First-principles data

r2SCAN gives Hf₃Zr₄ (space group P6₃/m, hexagonal) an enthalpy of formation of 0.0 eV atom⁻¹.
r2SCAN gives PtZnIn (space group F4̄3m, cubic) a R(450 nm) of 60 %, a R(550 nm) of 79 %, a R(633 nm) of 86 % and a R(650 nm) of 86 %.